Calculated properties

[rev-vdW-DF2] cyclic adsorbate cyclo[C(CH3)(O)CHCHCHCH] on a Rh(211) slab: nearest-neighbour O_ads–Rh_surf distance = 2.04 Å, nearest-neighbour C_ads–Rh_surf distance = 2.14 Å, longest C–C bond in the adsorbed species = 1.54 Å, C–O bond length in the adsorbate = 1.46 Å